First-principles data

When ScZr3N4 (Pm-3m) is calculated with anisotropic Eliashberg theory in PBEsol, the anisotropic Eliashberg Tc is 3.5 K.

We ran PBEsol with the coupling to phonons on tetragonal Ga1 Zr2 (I4/mcm, tetragonal) and found that its Sommerfeld coefficient is 9.22 mJ/(mol K²).

We ran anisotropic Eliashberg theory in PBEsol on tetragonal Al3 Cu1 La1 (I4mm, tetragonal) and found that its anisotropic Eliashberg Tc is 0.0 K.

When GeF2 (P212121) is calculated with DFT-r2SCAN, the electron Fröhlich coupling constant α is 6.58, the hole Fröhlich coupling constant α is 8.36, the mean LO-phonon energy ELO is 36 meV, the high-frequency dielectric constant ε∞ used in the polaron model is 2.89 and the zero-frequency permittivity ε(0) used in polaron modelling is 20.1.